First-principles data

Q: What does SCAN give for hexagonal close-packed Tc?
A: The mean density of states in a window of roughly ±0.2 eV centred on E_F is 0.955 states/eV per atom and the ⟨v_F⟩ is 5.442 10⁵ m/s.

Q: What does TPSS give for AlHf2Be2Sb (P-6m2) (biaxially strained by +1.6% in the (0001) plane)?
A: The mean density of states in a window of roughly ±0.2 eV centred on E_F is 0.198 states/eV per atom.